crystal; symmetry; method; result; experimental value
(221)-oriented orthorhombic Sc4O surface; Cmce, No. 64; r2SCAN+rVV10; surface energy 1.39 J/m²; -
PbZrO3; Amm2; r²SCAN; "density 7.84 g/cm3; energy relative to competing phases 41 meV/atom; atomisation energy per atom 6.11 eV per atom"; PbZrO3 (Pbam): density = 8.3 g/cm³
clinopyroxene ZnSiO3; C2/c; Boltzmann equation in r2SCAN; "fractional contribution of intermode tunnelling to κ_ph at T = 300 K from the phonon Boltzmann equation in r2SCAN 17.25 %; ratio of the largest to the smallest principal lattice thermal conductivity at 300 K calculated with r2SCAN 2.74; r2SCAN phonon thermal conductivity κ_ph in the direction of poorest heat conduction at 300 K 2.07 W/mK; mean fractional phonon linewidth ⟨Γ/ω⟩ at T = 300 K from r²SCAN 3.1 %; average κ_L at 300 K (BTE, r2SCAN) 3.34 W/mK"; -
orthorhombic Bi2WO6; Pca21, No. 29; GGA-PBEsol; "k²_max (thickness-shear mode) 33.6 %; maximum effective transverse piezoelectric coefficient e31,f 2.18 C/m²; maximum energy harvesting figure of merit e31,f²/ε 12.5 GPa"; -
monoclinic CaSnGeO5; C2/c, No. 15; DD-r2SCANH with spin-orbit coupling; E_g^dir − E_g (DD-r2SCANH) 0.02 eV; -
rhombohedral Hf2TiN2; R-3m, No. 166; r²SCAN; "density 11.08 g/cm3; energy relative to competing phases 76 meV/atom; atomisation energy per atom 6.96 eV per atom; electronic density of states at the Fermi level N(E_F) 0.32 per eV per atom"; -
Mn3PtN antiperovskite; -; r²SCAN; "noncollinear stabilization energy relative to the most stable collinear configuration 12.9 meV per magnetic atom; non-collinear energy gain ΔE at fixed cell and atomic positions 13.4 meV per magnetic atom; stabilisation energy of non-coplanar magnetic order with respect to the lowest-energy planar or collinear order 0.0 meV per magnetic atom; stabilization energy of the most stable spin configuration found, collinear or not, relative to the trial's own configuration 42.1 meV per magnetic atom; spin-spin angle θ_ij of the nearest noncollinear pair 91 deg; net magnetization per magnetic atom after relaxation of the spin directions 0.00 Bohr magnetons"; -
(112)-oriented tetragonal MgCdSe2 surface; P-4m2, No. 115; r2SCAN+rVV10; surface energy 0.56 J/m²; -